lanthanum sulfide [Pnma, orthorhombic], (013) face by r2SCAN meta-GGA => adsorption energy of whole H2 in r2SCAN -0.11 eV
full-Heusler Co2MnAl, (110) face by r2SCAN meta-GGA => adsorption energy of whole H2 in r2SCAN -0.11 eV
Nb5GaSi2 [I4/mcm, tetragonal], (213) face by r2SCAN meta-GGA => adsorption energy of whole H2 in r2SCAN -0.68 eV
Cu2CdGeTe3Se [Cm, monoclinic], (010) face by r2SCAN meta-GGA => adsorption energy of whole H2 in r2SCAN -0.07 eV
Ti3C2Sb [P63/mmc], (0001) surface by r2SCAN meta-GGA => adsorption energy of whole H2 in r2SCAN -0.36 eV
BiIr2O6 [P-31m, trigonal], (0001) face by r2SCAN meta-GGA => adsorption energy of whole H2 in r2SCAN -0.06 eV
magnesium hafnate [R3c, rhombohedral], (11-20) face by r2SCAN meta-GGA => adsorption energy of whole H2 in r2SCAN -0.28 eV
Ta2NbC3 [Immm, orthorhombic], (103) face by r2SCAN meta-GGA => adsorption energy of whole H2 in r2SCAN -0.10 eV